Computed values

* Cu1 Te1 Y2, (010)-cut slab, thickness t ≈ 11 Å (ordered-cell indices), S substitution at the outermost Te sites: PBEsol+SOC work function 3.01 eV
* Al2 Ca4 N1, (110)-cut slab, thickness t ≈ 8 Å (ordered-cell indices), Mg substitution at the outermost Ca sites: HSE work function 3.40 eV
* Ta2Ni3 [P4/nmm], (100) surface, 6.3 Å film: HSEsol work function 4.23 eV
* Ag4Cu [C2/c], (001) surface, 9.2 Å film: MS-PBEl work function 4.42 eV
* O1 Zr3 [P6322], (11-20) surface plane, 8.4 Å thick: r²SCAN work function 3.37 eV
* Sn1 Ta1 [P213], (001) surface plane, 8.1 Å thick: HSE work function 4.20 eV
* HfNi6Ge6 [P6/mmm], (10-11) surface, 7.6 Å film: BEEF-vdW work function 4.82 eV
* Ag1 Ba2 O4 [I4/mmm], (001) surface plane, 6.4 Å thick: r²SCAN work function 3.54 eV
* Au1 Pd2 Zn1, (110)-cut slab, ~9 Å thick, outermost Au replaced by Cu: GGA-PBEsol work function 4.80 eV
* Mo1 N4 Ti4 [I4/m], (100) surface plane, 6.6 Å thick: HSE work function 2.85 eV
* Au5Ga2Ge2 [C2/m], (100) surface, 10.7 Å film: r²SCAN work function 4.60 eV
* Sc2TiZn3 [P4/mmm], (110) surface, 9.1 Å film: GGA-PBEsol work function 3.93 eV
* Al2 Nb1 Ni1 [P4/mmm], (110) surface plane, 8.0 Å thick: r²SCAN work function 4.42 eV
* Fe4 Ge1, (110)-cut slab, ~9 Å thick, outermost Fe replaced by Os: HSE (remark: doubtful) work function 4.83 eV
* VCr2Pt8 [Immm], (001) surface, 11.5 Å film: r2SCAN+rVV10 work function 5.02 eV
* Mo1 Pd1 Pt1, (110)-cut slab, thickness t ≈ 11 Å (ordered-cell indices), Ni substitution at the outermost Pd sites: HSEsol work function 5.20 eV
* Ca1 La2 Pd1 [Pnma], (110) surface plane, 9.0 Å thick: HSE work function 2.69 eV
* Al5 Se8 [F-43m], (001) surface plane, 15.6 Å thick: r²SCAN work function 5.77 eV
* Ir2 Pd3 [R-3m], (10-11) surface plane, 4.7 Å thick: GGA-PBEsol work function 5.28 eV
* HfTiNbN3 [P3m1], (11-20) surface, 6.2 Å film: BLYP work function 2.67 eV
* Hf2 Ir1 Ta1 [P4/mmm], (110) surface plane, 9.2 Å thick: DFT-LDA work function 3.86 eV
* Al5 Ga1 [P-6m2], (11-20) surface plane, 5.7 Å thick: MS0 (remark: doubtful) work function 3.94 eV
* 2H-VS2 [P63/mmc], sheet, 4 layers: rev-vdW-DF2 work function 6.19 eV
* Ag5 Cu4 [P31m], (10-10) surface plane, 8.3 Å thick: GGA-PBEsol work function 4.34 eV
* As1 Pd2 Te1 [P21/c], (010) surface plane, 16.1 Å thick: GGA-PBEsol work function 4.92 eV
* Au1 Ni1, (001)-cut slab, ~14 Å thick, outermost Au replaced by Cu: r²SCAN (remark: doubtful) work function 4.28 eV
* Ir2 Mg1 Sc3, (110)-cut slab, thickness t ≈ 9 Å (ordered-cell indices), Pt substitution at the outermost Ir sites: vdW-DF3-opt2 work function 3.85 eV
* Ba1 Ga1 [I4/mmm], (100) surface plane, 7.3 Å thick: r²SCAN work function 2.84 eV
* Sb1 Se1 Te1 [C2/m], (100) surface plane, 12.5 Å thick: r²SCAN work function 5.47 eV
* Cu1 Sc1 Zr4 [P4/mmm], (110) surface plane, 6.7 Å thick: HSE work function 3.39 eV
* Mo4 Nb1 W1 [Cmm2], (100) surface plane, 9.5 Å thick: MVS work function 3.95 eV
* Ga1 Sc2 Sn3 [I41/amd], (001) surface plane, 15.1 Å thick: GGA-PBEsol work function 4.13 eV